hexagonal KSnP [P6$_{3}$mc, hexagonal]; rev-vdW-DF2; C13 15.04 GPa; C33 42.67 GPa; C44 16.94 GPa; Poisson's ratio (Hill) 0.228; polycrystalline longitudinal sound velocity 3.940 km s⁻¹; transverse acoustic velocity v$_{T}$ in polycrystalline form 2.340 km s⁻¹
trigonal TaWMoAs$_{3}$ [P3m1, trigonal]; SevenNet-0 (machine-learned potential); lowest zone-center optical phonon frequency (negative if imaginary) 69.51 1/cm